Calculated properties

RbCsCaH$_4$ [I4mm]
functional: r²SCAN+D3(BJ)
calculated lowest direct band-gap energy E$_{dir}$: 3.553 eV

Ti$_8$Pb$_3$Ge [Imm2]
functional: HISS
remark: doubtful: it includes the strain energy of another functional's geometry
energy relative to the composition-weighted average of Ti$_2$Ge and Ti$_2$Pb in their P63/mmc forms: 17.12 meV per atom

SrMn$_2$NAs [Cmcm]
functional: r²SCAN
net magnetic moment μ: 0.00 μ_B/atom

RhClIBr [C2]
functional: DFT-LDA
remark: doubtful: it includes the strain energy of another functional's geometry
energy relative to the composition-weighted average of RhClI$_2$ and RhClBr$_2$ in their C2/m forms: 5.388 meV per atom

LaRhF$_6$ [R-3]
functional: GGA-PBEsol
static k value: 6.6

AgCu5 [P4/mmm], at 20 GPa
functional: HSE
V/N: 11.5 Å³/atom

Hf3VC4 [I4/mmm]
functional: GGA-PBEsol
C33: 550.2 GPa
C44: 171.2 GPa
Hill-averaged Poisson ratio: 0.205
isotropic aggregate V$_P$: 6.639 km s⁻¹
S-wave velocity of the polycrystalline material: 4.045 km s⁻¹
elastic-constant Debye temperature T$_D$: 590.9 K

Y2C3N6 [C2/m], -1.2% biaxial strain in the (001) plane
functional: r²SCAN
remark: without LO-TO splitting
highest-frequency Γ mode without LO–TO splitting: 2114 cm-1

MnTlAl2 [I4/mmm]
functional: r²SCAN
remark: not the ground state
DOS within ~0.2 eV of E$_F$: 0.474 states/eV per atom
mean carrier speed at the Fermi energy: 7.745 10⁵ m/s
DOS spin polarization near E$_F$: -22.86 %
largest on-site spin moment: 3.844 μ_B

YCoAl$_2$ [Cmcm], +1% uniaxial strain parallel to [100]
functional: GGA-PBEsol
V/N: 17.2 Å³/atom

NaTaO$_3$ [R3c]
functional: optB88-vdW
calculated E$_g$: 2.87 eV
experiment: NaTaO3 (orthorhombic, Pnma): band gap 4.1 eV (direct)

Tl$_2$MnSnS$_4$ [I-42m]
functional: r²SCAN
V/N: 25.5 Å³/atom

Zn$_3$HfTi$_2$N$_6$ [C2/m]
functional: r²SCAN
remark: doubtful
m$_h$* (harmonic average over directions): 0.356 m_0

MgRuRhSi [F-43m]
functional: r²SCAN
DOS within ~0.2 eV of E$_F$: 0.268 states/eV per atom
mean carrier speed at the Fermi energy: 8.475 10⁵ m/s
direction-averaged Drude plasma frequency: 6.290 eV
directionally averaged resistivity–mean free path product: 10.88 10⁻¹⁶ Ω m²

Rb$_2$AlH$_5$ [P4/mmm]
functional: HSE
calculated lowest direct band-gap energy E$_{dir}$: 3.679 eV
m$_h$* (harmonic average over directions): 0.980 m_0
G$_{VRH}$: 14.84 GPa
E$_{VRH}$: 35.61 GPa
C11: 41.56 GPa
C12: 1.21 GPa

ZrAuCu$_2$ [Pmm2]
functional: EAM (force field)
remark: doubtful: it relaxed to a cell whose proportions differ from the given one's by over 8%
lowest ω$_{opt}$(Γ) (< 0 if imaginary): 101.6 cm-1